Computed values

Task: estimate the r²SCAN result for an ordered substitutional alloy with Ca occupying 1/16 of the Ru sites in Ru (P63/mmc) (Ru15Ca (P-6m2), uncharged cell, stretched in the [0001] direction with all other strains free to relax) (remark: run without spin, though a magnetic state lies lower at the highest stress).
Answer: lateral strain in the [2-1-10] direction at 1% elongation -0.2 %, lateral strain in the [2-1-10] direction at 2.5% elongation -0.6 %, lateral strain in the [2-1-10] direction at 5% elongation -1.1 %, lateral strain in the [2-1-10] direction at 7.5% elongation -1.5 %, lateral strain in the [2-1-10] direction at 10% elongation -2.0 % and lateral strain in the [2-1-10] direction at 12.5% elongation -2.4 %